DFT-PBEsol gives rhombohedral BeCdZn2Se4 (space group R3m) a ΔEf of -0.62 eV per atom.
DFT-r2SCAN predicts that cubic Au2TiAl (space group Fm-3m) has a ΔEf of -0.47 eV per atom.
DFT-PBEsol predicts that trigonal CdBe5S5Se (space group P3m1) has a ΔEf of -0.91 eV per atom.
r2SCAN+rVV10 gives monoclinic MnAsS4 (space group C2/m) a ΔEf of -0.51 eV per atom.
DFT-r2SCAN gives NaAuI2 (space group P63/mmc) a ΔEf of -0.83 eV per atom.
WC gives orthorhombic GaAl2BAs4 (space group Pmm2) a ΔEf of -0.19 eV per atom.
DFT-r2SCAN gives rhombohedral BaSr2Al4O9 (space group R-3m) a ΔEf of -3.11 eV per atom.
SOGGA predicts that trigonal In2AgSn2 (space group P-3m1) has a ΔEf of 0.06 eV per atom.
DFT-r2SCAN predicts that TiMo2NbC4 (space group Pmm2) has a ΔEf of -0.43 eV per atom.
optB88-vdW gives orthorhombic ordered Ta0.75Nb0.25W (space group Cmmm) (remark: doubtful: it includes the strain energy of another functional's geometry) a ΔEf of -0.08 eV per atom.
MACE-MPA-0 (machine-learned potential) predicts that In3AlSb4 (space group Pmm2) has a ΔEf of -0.13 eV per atom.
DFT (LDA) gives Sb3GaP4 (space group P3m1) (remark: doubtful: it relaxed to a cell whose proportions differ from the given one's by over 8%) a ΔEf of 0.17 eV per atom.
DFT (LDA) gives HfTiMnRh (space group P4mm) a ΔEf of -0.61 eV per atom.
SCAN predicts that NbPtGa (space group F-43m) (remark: doubtful: it includes the strain energy of another functional's geometry) has a ΔEf of -0.93 eV per atom.
PBEsol+D3 gives monoclinic Ag2GaBTe2Se2 (space group C2) a ΔEf of -0.10 eV per atom.
PET-OMat-S (machine-learned potential) predicts that trigonal SrHgCu2As2 (space group P-3m1) has a ΔEf of -0.28 eV per atom.